First-principles data

r2SCAN+rVV10 run on tetragonal MgSiAs2 (001) grown on tetragonal InGaAs2 (001) [zincblende (100)], coincidence cell 2 finished: interfacial work of separation = 2.09 J/m2
r2SCAN+rVV10 run on trigonal SrMg2N2 (0001) grown on 4H SiC (0001)A finished: interfacial work of separation = 2.47 J/m2, smallest cross-interface atomic separation = 1.20 Å, interface dipole Δ = -4.52 eV
r2SCAN+rVV10 run on tetragonal ZnSnP2 (100) grown on tetragonal Si3Ge (110) [diamond structure (100)] finished: interfacial work of separation = 2.38 J/m2, interface dipole Δ = -1.05 eV
r2SCAN+rVV10 run on P-3m1 PdTe2(0001) on P3121 IrGe4(0001) finished: interfacial work of separation = 1.08 J/m2, contact potential difference = 0.28 eV
r2SCAN+rVV10 run on P-6m2 MoP(10-11) on R3m NiS(11-20) finished: interfacial work of separation = 2.47 J/m2, smallest cross-interface atomic separation = 2.27 Å, contact potential difference = -1.30 eV
r2SCAN+rVV10 run on Pmmn Cu3Sn(001) on I41md NbAs(001) (remark: the work of separation and contact potential missed their lab checks) finished: interfacial work of separation = 1.32 J/m2, contact potential difference = 0.10 eV
r2SCAN+rVV10 run on tetragonal ZrAl3 (101) grown on cubic Y3Al5O12 (110) (remark: this method failed a lab check: work of separation) finished: interfacial work of separation = 2.13 J/m2
r2SCAN+rVV10 run on hexagonal Co (0001) grown on cubic VN (100) finished: interfacial work of separation = 2.79 J/m2
r2SCAN+rVV10 run on tetragonal TaP (001) grown on tetragonal CdZnTe2 (100) [zincblende (110)] (remark: this method failed a lab check: work of separation) finished: interfacial work of separation = 0.70 J/m2
r2SCAN+rVV10 run on pyrochlore Bi2Ru2O7 (110) grown on tetragonal InGaAs2 (100) [zincblende (110)] (remark: this method failed a lab check: work of separation) finished: interfacial work of separation = 1.03 J/m2
r2SCAN+rVV10 run on C49 ZrSi2 (010) grown on orthorhombic MgGeN2 (100) (remark: this method failed a lab check: work of separation) finished: interfacial work of separation = 2.26 J/m2
r2SCAN+rVV10 run on cubic RuAl (110) grown on rhombohedral LaSb5O12 (10-14) (remark: this method failed a lab check: work of separation) finished: interfacial work of separation = 2.02 J/m2